Task: estimate the MACE-MPA-0 (machine-learned potential) result for Ni4ZnSb (C2/m).
Answer: VRH shear modulus G 44.48 GPa, E_VRH 121.3 GPa, Hill-averaged Poisson ratio 0.363, longitudinal sound velocity vl (polycrystalline) 4.754 km s⁻¹, aggregate shear-wave velocity VS 2.202 km s⁻¹ and Debye temperature (elastic) 316.3 K

Q: What does PET-MAD-S 1.6 (machine-learned potential) give for GaAl₄BAs₆ (Cm, no. 8)?
A: The VRH shear modulus G is 46.49 GPa, the E_VRH is 115.5 GPa, the Hill-averaged Poisson ratio is 0.242, the calculated Vickers hardness (empirical relation) is 7.021 GPa, the longitudinal sound velocity vl (polycrystalline) is 5.736 km s⁻¹ and the aggregate shear-wave velocity VS is 3.347 km s⁻¹.

Task: estimate the MACE-MPA-0 (machine-learned potential) result for the Ta-Nb-W-Mo compound TaNb₃W₂Mo₂ (I4mm, no. 107).
Answer: VRH shear modulus G 79.58 GPa, E_VRH 217.3 GPa, highest phonon frequency at q = 0 for the cell used in the calculation 245.4 1/cm, energy of mixing ΔE_mix (reference states: Ta₂WMo and Nb₂WMo, both in space group P4/mmm) 1.390 meV per atom, Hill-averaged Poisson ratio 0.366 and longitudinal sound velocity vl (polycrystalline) 5.493 km s⁻¹

Q: What does PET-OMat-S (machine-learned potential) give for Al₆P₅Sb (P3m1, no. 156)?
A: The VRH shear modulus G is 40.10 GPa, the E_VRH is 101.8 GPa, the C11 is 127.5 GPa, the C12 is 51.14 GPa, the C13 is 36.73 GPa and the C33 is 156.0 GPa.